gaseous GaMe2(OEt), name: ethoxodimethylgallium by G0W0@ωB97X-D3(BJ)//ωB97X-D3(BJ) (remark: not checked against measurements) → binding energy of occupied level 14 counted down from the HOMO, degenerate levels counted once 25.8 eV, binding energy of occupied level 15 counted down from the HOMO, degenerate levels counted once 29.9 eV
gaseous GaMe2(hfac), name: (hexafluoroacetylacetonato)dimethylgallium by G0W0@ωB97X-D3(BJ)//ωB97X-D3(BJ) (remark: not checked against measurements) → binding energy of occupied level 14 counted down from the HOMO, degenerate levels counted once 17.2 eV, binding energy of occupied level 15 counted down from the HOMO, degenerate levels counted once 17.6 eV, binding energy of occupied level 16 counted down from the HOMO, degenerate levels counted once 18.9 eV, binding energy of occupied level 17 counted down from the HOMO, degenerate levels counted once 19.0 eV, binding energy of occupied level 18 counted down from the HOMO, degenerate levels counted once 20.7 eV, binding energy of occupied level 19 counted down from the HOMO, degenerate levels counted once 21.3 eV